Simulation summary

Crystal & Space group & Case & Functional & Remark & Result \\
\hline
single Zn atom on freestanding pristine monolayer HfSe₂ in the 1T phase & - & adsorbed state, 48-atom supercell of the sheet & HSE06+rVV10 on r²SCAN+rVV10 geometries & - & highest filled level relative to the vacuum (on the atom's side) -5.87 eV; lowest empty level relative to the vacuum (on the atom's side) -4.83 eV \\
hexagonal gallium nitride & - & As-for-N substitution paired with a vacant N site (AsN–VN), charge 0, spin 1/2, about Cs symmetry, nucleus: Ga with 4 N at 1.94 to 1.95 Å, 3.2 Å from the atom with the most spin, mean of 2 alike & HSE06 & the isotropic part lacks core polarization & isotropic ⁶⁹Ga hyperfine coupling a 42.7 MHz; axial ⁶⁹Ga hyperfine coupling b (A∥ = a + 2b) 2.21 MHz \\
nickel monoaluminide (NiAl) & #221 & gallium on a nickel site at an antiphase domain boundary lying on (112), one half-crystal displaced by 1/2[111̄] relative to the other & r²SCAN & - & Bader charge of Ga (on the site nearest the fault plane) -0.74 e; distance from Ga to its nearest atom (on the site nearest the fault plane) 2.402 Å; Bader charge of Ga (far from the fault) -1.27 e; distance from Ga to its nearest atom (far from the fault) 2.567 Å; relaxation volume (far from the fault) 6.3 Å³ \\
model native oxide of Cu: Cu₂O(100), bridging OH coverage 5.6 per nm² & - & reaction O-H* + Ru(tmm)(CO)3 → O-Ru(CO)3(tmm·H)* (Ru(tmm)(CO)3 = tricarbonyl(trimethylenemethane)ruthenium) at a full inhibitor layer of 3-hexyne (bound by hexyne + H* → C6H11*; 2.8 per nm²), less one molecule per cell,, lateral cell area 1.43 nm², under 10 Pa of gas & transition-state theory on HSE06-D3(BJ)//r²SCAN+rVV10 & not checked against measurements; with estimated vibrations & Arrhenius activation energy of the reaction from the adsorbed state (250 °C) 1.85 eV; log10 of the rate constant of the reaction from the adsorbed state in s⁻¹ (250 °C) -5.0; log10 of the reverse rate constant in s⁻¹ (250 °C) 8.2; log10 of the forward rate per site in s⁻¹, ignoring the reverse reaction (250 °C) -10.8 \\
otherwise clean Si(001)-(2×1) surface & - & reaction SiHCl* → SiCl* + H* (decomposition of an adsorbed fragment; the group's H moves to a surface Si atom that is two bonds from its site) bridging the two atoms of one dimer (Si and Si), in-plane supercell area 2.36 nm² & RPBE//r²SCAN+rVV10 & not checked against measurements; the path was followed in a higher electronic state & reaction energy 0.05 eV \\
niobium nitride (NbN) & #225 & under uniaxial tension along [110], all other stress components relaxed & r²SCAN & in r2SCAN the structure is unstable, or nearly so, even before it's strained & strain energy (at 1% tensile strain) 0.7 meV/atom; strain energy (at 2.5% tensile strain) 4.8 meV/atom; strain energy (at 5% tensile strain) 18.8 meV/atom; strain energy (at 6.2% tensile strain) 28.1 meV/atom; strain energy (at 6.6% tensile strain) 30.9 meV/atom; strain energy (at 6.9% tensile strain) 33.0 meV/atom \\
a-InZnO (In:Zn = 1:5) & - & O atom (bonded to 1 In and 3 Zn; 3.03 Å from the defect) at an O vacancy holding one H (charge +1; as H on metal; the missing O was bonded to 1 In and 4 Zn; nearest metals Zn at 1.8 Å, Zn at 2.2 Å, In at 2.2 Å, Zn at 2.6 Å and Zn at 2.7 Å) & LAK on r²SCAN geometries & such values missed their lab check; a learned potential made the glass & quadrupole coupling C_Q of ¹⁷O 1.78 MHz \\
TiCl₄ on (2×1) Si₀.₅Ge₀.₅(100) with the dimer dangling bonds saturated by hydrogen, one H per dimer atom & - & molecular adsorption, coverage 0.82 nm⁻² & r²SCAN+rVV10 & one random arrangement of the alloy & deformation energy of the surface 0.02 eV; deformation energy of the adsorbate 0.01 eV; interaction energy of the deformed adsorbate and surface -0.43 eV; nonlocal dispersion term of the adsorption energy -0.35 eV; zero-point energy change on adsorption 0.01 eV; highest harmonic wavenumber of the adsorbate 492 cm-1 \\
interstitial O in amorphous In-Ga-Zn oxide (In:Ga:Zn = 3:1:1) & - & at a site where it rests at charge 0 as a peroxide ion, with O bonded to Zn at 1.97 Å, Ga at 2.04 Å, and O bonded to In at 2.09 Å, In at 2.19 Å, Fermi level at the conduction band minimum, against ½O2 & HISS & a learned potential made the glass; not checked against measurements, and a related check on crystals missed; one site in one model & formation energy (charge 0) 0.37 eV; formation energy (charge -2) -1.10 eV \\
SiH₂(ads) → SiH(ads) + H(ads) on Si-terminated NiSi₂(111) & - & - & optB88-vdW//rev-vdW-DF2 & the same calculation in rev-vdW-DF2 missed its lab check & activation barrier from the adsorbed reactant 0.42 eV \\
P at the coincidence interface of Ir(111) with O-terminated α-quartz SiO2(0001) & - & most stable site, one solute atom per 0.83 nm², matched at 13:4 surface cells, rotated by 13.9°, SiO2 strained by -0.4% and -0.4% & r²SCAN & an idealized interface, with no sites tried inside the SiO2; the partner has distorted & shortest P-O distance from the solute 1.59 Å; Bader charge of the P solute 1.98 e; Voronoi volume of the P solute 10.1 Å³ \\
aqueous species Zn(SO₄)₂(H₂O)₄²⁻ & - & octahedral, singlet, ligand bound by 2 sulfuryl O; ligand, in any protonation state: sulfate & B3LYP-D4/C-PCM with no outer waters & - & highest harmonic wavenumber 3804 cm-1 \\